Calculated properties

Calculations on Ge3Si2C [Imm2, no. 44] with DFT-PBE yield a D(E) averaged from about 0.2 eV below to about 0.2 eV above E_F of 0.084 states/eV per atom.
With SevenNet-0 (machine-learned potential), we obtain for AlBe [P-6m2, no. 187] (at a pressure of 12 GPa) an average volume per atom of 12 Å³ per atom.
Calculations on Cu2WS2Se2 [P2] (+3% uniaxial strain along [010]) with rev-vdW-DF2 yield a calculated energy gap of 1.0 eV.
With DFT-PBE, we obtain for VWSi2 [Pmm2, no. 25] ((010)-plane biaxial strain: +3.6%) a longest V bond length in the first coordination shell of 2.498 Å and a strain perpendicular to the (010) plane of -3.798 %.